Task: estimate the r2SCAN+rVV10 result for Sr₃Se₂S [P3̄m1, No. 164] (calculated at 300 K).
Answer: frequency below which heat is carried (50%) 69 cm-1 and frequency below which heat is carried (90%) 118 cm-1

Task: estimate the DFT (r2SCAN) result for GaF₃ [Cmcm, No. 63] (calculated at 300 K).
Answer: frequency below which heat is carried (50%) 66 cm-1 and frequency below which heat is carried (90%) 278 cm-1

Task: estimate the DFT (r2SCAN) result for delafossite RhCuO₂ (calculated at 300 K).
Answer: frequency below which heat is carried (50%) 101 cm-1 and frequency below which heat is carried (90%) 224 cm-1

Task: estimate the r2SCAN+rVV10 result for Zn₂BaSb₂ [Pnma, No. 62] (calculated at 300 K).
Answer: frequency below which heat is carried (50%) 40 cm-1 and frequency below which heat is carried (90%) 88 cm-1

Q: What does DFT (r2SCAN) give for SrYCuS3 [Pnma] (at 300 K)?
A: The frequency below which heat is carried (50%) is 54 cm-1 and the frequency below which heat is carried (90%) is 136 cm-1.

Q: What does DFT (r2SCAN) give for SnGa₂MgN₄ [I4̄2m, No. 121] (calculated at 600 K)?
A: The frequency below which heat is carried (50%) is 81 cm-1 and the frequency below which heat is carried (90%) is 164 cm-1.

Task: estimate the DFT (r2SCAN) result for V₂Ba₂O₇ [P1̄, No. 2] (calculated at 300 K).
Answer: frequency below which heat is carried (50%) 38 cm-1 and frequency below which heat is carried (90%) 93 cm-1

Q: What does DFT (r2SCAN) give for Cu₂La₂O₅ [P4₂/m, No. 84] (calculated at 600 K)?
A: The frequency below which heat is carried (50%) is 55 cm-1 and the frequency below which heat is carried (90%) is 230 cm-1.

Q: What does r2SCAN+rVV10 give for InRbTe₂ [I4/mcm, No. 140] (calculated at 300 K)?
A: The frequency below which heat is carried (50%) is 33 cm-1 and the frequency below which heat is carried (90%) is 81 cm-1.

Task: estimate the r2SCAN+U result for Nb₂MnBa₃O₉ [P3̄m1, No. 164] (calculated at 300 K).
Answer: frequency below which heat is carried (50%) 69 cm-1 and frequency below which heat is carried (90%) 264 cm-1

Task: estimate the DFT (r2SCAN) result for β-Yb₂Si₂O₇ (calculated at 300 K).
Answer: frequency below which heat is carried (50%) 58 cm-1 and frequency below which heat is carried (90%) 173 cm-1

Task: estimate the DFT (r2SCAN) result for eta-Mn₃N₂ [I4/mmm, No. 139] (calculated at 300 K).
Answer: frequency below which heat is carried (50%) 133 cm-1 and frequency below which heat is carried (90%) 263 cm-1

Task: estimate the r2SCAN+U result for CrMn₃La₃SrO₁₂ [R3, No. 146] (calculated at 600 K).
Answer: frequency below which heat is carried (50%) 101 cm-1 and frequency below which heat is carried (90%) 440 cm-1

Task: estimate the DFT (r2SCAN) result for Ge₂ON₂ [Cmc2₁, No. 36] (calculated at 300 K).
Answer: frequency below which heat is carried (50%) 67 cm-1 and frequency below which heat is carried (90%) 173 cm-1

Q: What does DFT (r2SCAN) give for CaAlSiO4F [C2/c] (at 600 K)?
A: The frequency below which heat is carried (50%) is 135 cm-1 and the frequency below which heat is carried (90%) is 450 cm-1.

Q: What does r2SCAN+U give for NiMnP2O7 [C2] (at 300 K)?
A: The frequency below which heat is carried (50%) is 133 cm-1 and the frequency below which heat is carried (90%) is 391 cm-1.

Task: estimate the DFT (r2SCAN) result for MgCuO₂ [I4₁/amd, No. 141] (calculated at 600 K).
Answer: frequency below which heat is carried (50%) 79 cm-1 and frequency below which heat is carried (90%) 359 cm-1

Task: estimate the DFT (r2SCAN) result for Cu₂Sr₂O₅ [Pbam, No. 55] (calculated at 300 K).
Answer: frequency below which heat is carried (50%) 71 cm-1 and frequency below which heat is carried (90%) 188 cm-1

Task: estimate the r2SCAN+rVV10 result for TbCsSiS₄ [P2₁2₁2₁, No. 19] (calculated at 300 K).
Answer: frequency below which heat is carried (50%) 36 cm-1 and frequency below which heat is carried (90%) 117 cm-1

Q: What does DFT (r2SCAN) give for SrSiO₃ [Pm3̄m, No. 221] (calculated at 600 K)?
A: The frequency below which heat is carried (50%) is 132 cm-1 and the frequency below which heat is carried (90%) is 454 cm-1.

Task: estimate the r2SCAN+rVV10 result for Ba6N2Te3 [R-3c] (at 300 K).
Answer: frequency below which heat is carried (50%) 30 cm-1 and frequency below which heat is carried (90%) 238 cm-1

Q: What does DFT (r2SCAN) give for fct PtFe (calculated at 600 K)?
A: The frequency below which heat is carried (50%) is 64 cm-1 and the frequency below which heat is carried (90%) is 145 cm-1.

Q: What does DFT (r2SCAN) give for AlCdGd₃S₇ [P6₃, No. 173] (calculated at 300 K)?
A: The frequency below which heat is carried (50%) is 33 cm-1 and the frequency below which heat is carried (90%) is 82 cm-1.

Q: What does DFT (r2SCAN) give for Ni₃Zr₃Sb₄ [I4̄3d, No. 220] (calculated at 300 K)?
A: The frequency below which heat is carried (50%) is 57 cm-1 and the frequency below which heat is carried (90%) is 127 cm-1.

Task: estimate the DFT (r2SCAN) result for CaGeP₂O₈ [C2/c, No. 15] (calculated at 300 K).
Answer: frequency below which heat is carried (50%) 81 cm-1 and frequency below which heat is carried (90%) 259 cm-1

Q: What does r2SCAN+rVV10 give for SnBaS₂ [Pm, No. 6] (calculated at 300 K)?
A: The frequency below which heat is carried (50%) is 49 cm-1 and the frequency below which heat is carried (90%) is 112 cm-1.

Task: estimate the DFT (r2SCAN) result for Al₄W [Cm, No. 8] (calculated at 600 K).
Answer: frequency below which heat is carried (50%) 65 cm-1 and frequency below which heat is carried (90%) 181 cm-1

Task: estimate the r2SCAN+U result for CaLaCoNbO6 [Pc] (at 600 K).
Answer: frequency below which heat is carried (50%) 53 cm-1 and frequency below which heat is carried (90%) 218 cm-1

Q: What does r2SCAN+U give for AlCrGeO6 [P42nm] (at 600 K)?
A: The frequency below which heat is carried (50%) is 105 cm-1 and the frequency below which heat is carried (90%) is 318 cm-1.

Q: What does DFT (r2SCAN) give for La4O4S3 [Amm2] (at 300 K)?
A: The frequency below which heat is carried (50%) is 53 cm-1 and the frequency below which heat is carried (90%) is 172 cm-1.

Task: estimate the r2SCAN+rVV10 result for ZrTiS6 [Pm] (at 600 K).
Answer: frequency below which heat is carried (50%) 58 cm-1 and frequency below which heat is carried (90%) 156 cm-1

Q: What does DFT (r2SCAN) give for wurtz-stannite MnCu₂SiS₄ (calculated at 300 K)?
A: The frequency below which heat is carried (50%) is 38 cm-1 and the frequency below which heat is carried (90%) is 63 cm-1.